Simulation summary

According to r2SCAN meta-GGA, InSc6YN8 in C2/m (+1% isotropic strain within the (001) plane) has a volume per atom of 12.2 A^3/atom.

According to DFT (PBEsol), MoPO5 in C2/c (6 GPa) has a magnetization M of 0.14 μB/atom.

According to HSE06 hybrid DFT, RbCs3OI2 in Immm (+1% isotropic strain within the (001) plane) has a volume per atom of 47.0 A^3/atom.

According to r2SCAN meta-GGA, Zn2Au9 in C2/m has a D_calc of 16.96 g/cc, a mean NN distance of 2.809 angstrom, an a-axis length of 14.58 angstrom, a b lattice parameter of 4.100 angstrom, a lattice constant c of 6.534 angstrom and a lattice parameter β (conventional cell) of 107.4 deg.

At the r2SCAN meta-GGA level, PbZnRh4Sc2 in R-3m shows a bulk modulus of 164 GPa.

At the r2SCAN meta-GGA level, AlAg2ZnBa4 in C2 shows a volume per atom of 36.4 A^3/atom.

At the PET-MAD-S 1.6 (machine-learned potential) level, NiVNb2 in Ama2 (uniaxial ε_[010] = +1.6%, ε⊥ = 0) shows a strain energy per atom of 3.091 meV/atom and a tension-positive uniaxial stress of 3.946 GPa.

At the r2SCAN meta-GGA level, MoW3Si8 in Cmmm (+1.2% isotropic strain within the (010) plane) shows a volume per atom of 13.7 A^3/atom.

According to HSE06 hybrid DFT, W4Nb in I4/m has a C33 of 523.4 GPa, a C44 of 122.7 GPa, a Voigt-Reuss-Hill Poisson ratio ν_VRH of 0.298, an isotropic aggregate VP of 5.328 km s⁻¹, a polycrystalline shear wave velocity of 2.859 km s⁻¹ and a Debye temperature from elastic constants of 376.1 K.

According to HSE06 hybrid DFT, Al6Rh2IrCo2Ru in Pmm2 has a volume per atom of 12.5 A^3/atom.

According to r2SCAN meta-GGA, Ni3PdGeSi3 in R3 (ε_[11-20] = +1%, uniaxial) has a lattice constant c of 8.180 angstrom, a D_calc of 7.371 g/cc, a mean NN distance of 2.383 angstrom, a shortest Pd–X distance (X in the first shell) of 2.472 angstrom, a d_max from Pd to its first coordination shell of 2.904 angstrom and a mean transverse strain ε_trans of -0.398 %.

At the DFT-LDA level, RbHg2ScTe4 in I222 shows a calculated band-gap energy of 1.04 eV.